DFT results

(0001) W6Fe7 surface (space group R-3m) | r²SCAN | COOH adsorption energy (r2SCAN): -2.47 eV | HCOO adsorption energy (r2SCAN): -2.86 eV | ΔE_ad(COOH) − ΔE_ad(HCOO) from DFT with r²SCAN: 0.384 eV
Mn3Fe3Ga2 (space group Pmmm), (112) surface | r²SCAN | COOH adsorption energy (r2SCAN): -1.53 eV | HCOO adsorption energy (r2SCAN): -2.27 eV | ΔE_ad(COOH) − ΔE_ad(HCOO) from DFT with r²SCAN: 0.736 eV
CuGeAsSe (space group R3m), (0001) surface, slab: large | r²SCAN | COOH adsorption energy (r2SCAN): -0.20 eV | HCOO adsorption energy (r2SCAN): -1.07 eV | ΔE_ad(COOH) − ΔE_ad(HCOO) from DFT with r²SCAN: 0.87 eV
(11-20) Fe6AlGe surface (space group R-3m), slab: large | r²SCAN | COOH adsorption energy (r2SCAN): -1.70 eV | HCOO adsorption energy (r2SCAN): -2.13 eV | ΔE_ad(COOH) − ΔE_ad(HCOO) from DFT with r²SCAN: 0.425 eV
(110) DyNi2P2 surface (space group I4/mmm) | r²SCAN | COOH adsorption energy (r2SCAN): -2.03 eV | HCOO adsorption energy (r2SCAN): -2.67 eV | ΔE_ad(COOH) − ΔE_ad(HCOO) from DFT with r²SCAN: 0.64 eV
(012) MnP-type NiGe surface, slab: large | r²SCAN | COOH adsorption energy (r2SCAN): -0.92 eV | HCOO adsorption energy (r2SCAN): -1.86 eV | ΔE_ad(COOH) − ΔE_ad(HCOO) from DFT with r²SCAN: 0.941 eV
(311) Ni2InO4 surface (space group Fd-3m) | r²SCAN | COOH adsorption energy (r2SCAN): -1.12 eV | HCOO adsorption energy (r2SCAN): -1.67 eV | ΔE_ad(COOH) − ΔE_ad(HCOO) from DFT with r²SCAN: 0.558 eV
mu-Nb6Fe7 (space group R-3m), (11-20) surface, slab: large | r²SCAN | COOH adsorption energy (r2SCAN): -2.43 eV | HCOO adsorption energy (r2SCAN): -3.67 eV | ΔE_ad(COOH) − ΔE_ad(HCOO) from DFT with r²SCAN: 1.243 eV